Formula; System; Method; Remark; Impurity segregation energy with respect to the substitutional position in bulk W (negative = attractive) [eV]
Mg solute atom at the [1-10]-axis Σ3 symmetric tilt CSL boundary on the (111) plane of bcc W; on the W site under the strongest compression, 1 solute/0.70 nm²; r²SCAN; this method missed its lab check; 0.15